DFT results

a luzonite-type Ga<sub>3</sub>InAs<sub>4</sub>(110) slab was studied in r2SCAN+rVV10, where its surface energy equals 0.8 J/m².